DFT results

HSE06 run on strontium vanadium fluoride (Sr2VF6) (P21/c, monoclinic) finished: theoretical band gap = 3.81 eV
r²SCAN + spin-orbit coupling run on CoTeCl (C2/m) finished: valence spin splitting = 0.00 meV, valence spin splitting coefficient α = 0.00 eV Å, conduction spin splitting = 0.00 meV, conduction spin splitting coefficient α = 0.00 eV Å
r²SCAN run on intermetallic Pd2AuBi (Fm-3m, cubic) finished: states at Fermi level with spin-orbit coupling = 0.35 per eV per atom
r²SCAN+rVV10 run on thallium terbium selenide (TlTbSe2) (R-3m, rhombohedral) finished: electron mass (in the ab plane) = 0.50 m_e, electron mass (along c) = 5.7 m_e
r²SCAN shifted to the HSE06 gap run on K2SH2Se (Pm, monoclinic) finished: refractive index at long wavelengths = 1.72, electronic permittivity = 2.97, refractive index at 589 nm = 1.77, birefringence at long wavelengths = 0.017, birefringence at 589 nm = 0.008, Abbe number = 23
r²SCAN run on intermetallic Y3IrAg2 (Cmmm, orthorhombic) finished: unscreened plasma energy of free electrons = 4.27 eV, least unscreened plasma energy over polarisations = 3.99 eV, lowest plasmon = 11.75 eV, plasmonic quality −ε1/ε2 at 633 nm = 0.33, sunlight absorbed by an opaque piece = 41 %, daylight through a 10 nm film = 45 %
r²SCAN+rVV10 shifted to the HSE06 gap run on C9H4N2O4Pb (P21/c, monoclinic) finished: refractive index at long wavelengths = 1.97, electronic permittivity = 3.89, refractive index at 589 nm = 2.04, birefringence at long wavelengths = 0.401, birefringence at 589 nm = 0.472, Abbe number = 19
r²SCAN run on Sr2CaSi6 (P6/mmm) finished: nearest neighbours (Si–Si) = 2.35 Å, nearest neighbours (Ca–Si) = 3.27 Å, nearest neighbours (Sr–Si) = 3.28 Å
r²SCAN run on sodium calcium protactinium oxide (Na3Ca2PaO6) (C2/m, monoclinic) finished: distance to the next valence band = 0.00 eV
r²SCAN run on intermetallic Pt4CuSn (C2/m, monoclinic) finished: mean Bader basin volume (Pt) = 17.4 Å³, mean Bader basin volume (Cu) = 10.6 Å³, mean Bader basin volume (Sn) = 13.2 Å³
r²SCAN run on intermetallic Zr3Cu4 (I4/mmm, tetragonal) finished: unscreened plasma energy of free electrons = 3.92 eV, least unscreened plasma energy over polarisations = 2.67 eV, lowest plasmon = 14.43 eV, sunlight absorbed by an opaque piece = 44 %, daylight through a 10 nm film = 18 %, width of hyperbolic range = 0.00 eV
r²SCAN + spin-orbit coupling run on cesium rubidium niobium telluride (Cs2RbNbTe4) (I-42m, tetragonal) finished: valence split off energy = 0.39 eV, valence spin splitting = 0.00 meV, valence spin splitting coefficient α = 0.10 eV Å, conduction spin splitting = 0.00 meV, conduction spin splitting coefficient α = 0.06 eV Å
r²SCAN+U run on copper nickel iridium oxide (CuNi2IrO6) (R3, rhombohedral) finished: shear modulus = 71.5 GPa, Young's modulus = 190 GPa, Poisson ratio = 0.33, density = 7.78 g/cm³, hydrostatic bulk modulus = 184 GPa, universal anisotropy index = 0.28
r²SCAN+rVV10 run on RbAuBr2Cl (I4/mmm) finished: electrons per atom (filled shells, Cl 3p) = 5.6, band centre from the valence band top (filled shells, Cl 3p) = -2.81 eV
r²SCAN run on Y8C3OSe4 (R-3m, rhombohedral) finished: field gradient Vzz (C) = -0.29 ×10²¹ V/m², field gradient's asymmetry (C) = 0.27, field gradient Vzz (O) = -0.30 ×10²¹ V/m², field gradient's asymmetry (O) = 0.00, quadrupole coupling size (O) = 0.186 MHz, highest NQR line (O) = 0.056 MHz
r²SCAN run on HfTiRh4Zn2 (P4/mmm) finished: elastic constant (C11) = 331 GPa, elastic constant (C12) = 128 GPa, elastic constant (C13) = 160 GPa, elastic constant (C33) = 301 GPa, elastic constant (C44) = 103 GPa, elastic constant (C66) = 75.6 GPa
r²SCAN run on uranium tantalum nitride (UTaN2) (Pnma, orthorhombic) finished: resistivity times mean free path along worst axis = 46.5 ×10⁻¹⁶ Ω m²
r²SCAN run on intermetallic YPd6Zn5 (Cmmm, orthorhombic) finished: unscreened plasma energy of free electrons = 4.82 eV, least unscreened plasma energy over polarisations = 4.05 eV, lowest plasmon = 11.45 eV, plasmonic quality −ε1/ε2 at 633 nm = 0.43, sunlight absorbed by an opaque piece = 38 %, daylight through a 10 nm film = 32 %
r²SCAN run on intermetallic SrPt2In2 (I4/mmm, tetragonal) finished: reflectance (450 nm) = 49 %, reflectance (550 nm) = 49 %, reflectance (633 nm) = 60 %, reflectance (650 nm) = 61 %
r²SCAN run on silver magnesium fluoride (Ag2MgF8) (P21/c, monoclinic) finished: energy above hull = 0.0 meV/atom, cohesive energy = 3.21 eV/atom, density = 4.45 g/cm³
r²SCAN run on Mg4Ni (I4/m) finished: quadrupole coupling size (Ni) = 6.22 MHz, highest NQR line (Ni) = 3.11 MHz
r²SCAN+rVV10 run on palladium platinum indium telluride (PdPt3In2Te6) (P-3m1, trigonal) finished: bulk modulus = 60 GPa
r²SCAN run on intermetallic TiPt6Zn (P4/mmm, tetragonal) finished: wavelength (dip in reflectance) = 630 nm, reflectance (dip in reflectance) = 58 %
r²SCAN+rVV10 run on lithium barium tantalum sulfide (LiBaTaS4) (P21/m, monoclinic) finished: nearest neighbours (Ta–S) = 2.25 Å, nearest neighbours (Li–S) = 2.56 Å, nearest neighbours (Ba–S) = 3.10 Å
r²SCAN run on lanthanum bismuth oxide (La2Bi4O9) (P-3c1, trigonal) finished: mean Bader basin volume (La) = 19.2 Å³, mean Bader basin volume (Bi) = 19.8 Å³, mean Bader basin volume (O) = 14.8 Å³
r²SCAN+rVV10 shifted to the HSE06 gap run on cesium rubidium phosphide (CsRbP3) (Fmmm, orthorhombic) finished: refractive index at long wavelengths = 2.44, electronic permittivity = 5.95, refractive index at 589 nm = 3.33, birefringence at long wavelengths = 0.623, birefringence at 589 nm = 1.932, onset of direct absorption at 1 per μm = 1.75 eV
r²SCAN+U run on Fe3OF5 (P21, monoclinic) finished: electrons per atom (filled shells, Fe 3d) = 6.0, band centre from the valence band top (filled shells, Fe 3d) = -4.37 eV, electrons per atom (filled shells, O 2p) = 5.2, band centre from the valence band top (filled shells, O 2p) = -3.32 eV, electrons per atom (filled shells, F 2p) = 5.7, band centre from the valence band top (filled shells, F 2p) = -5.62 eV
r²SCAN run on potassium magnesium oxide (K2Mg3O4) (C2/c, monoclinic) finished: electron density of states mass = 0.41 m_e, effective density of conduction states at 300 K = 6.6e+18 per cm³, distance to the next conduction band = 2.54 eV, hole mass = 5.8 m_e, hole density of states mass = 12 m_e, effective density of valence states at 300 K = 1e+21 per cm³
r²SCAN run on strontium gold germanide (SrAu6Ge4) (I-42m, tetragonal) finished: volume = 21.0 Å³ per atom
HSE06 run on sodium lithium niobium nitride (NaLi2Nb3N6) (C2/m, monoclinic) finished: theoretical band gap = 1.87 eV
r²SCAN run on intermetallic Sr2CaPt4In3 (P-4m2, tetragonal) finished: electrons per atom (filled shells, Pt 5d) = 9.3, band centre from the Fermi level (filled shells, Pt 5d) = -2.97 eV, electrons per atom (filled shells, In 5s) = 1.4, band centre from the Fermi level (filled shells, In 5s) = -5.82 eV, electrons per atom (filled shells, In 5p) = 2.4, band centre from the Fermi level (filled shells, In 5p) = -2.81 eV
r²SCAN+rVV10 run on Y4SbAs3 (Cmmm, orthorhombic) finished: elastic constant (C11) = 146 GPa, elastic constant (C12) = 24.1 GPa, elastic constant (C13) = 65.2 GPa, elastic constant (C22) = 186 GPa, elastic constant (C23) = 24.9 GPa, elastic constant (C33) = 143 GPa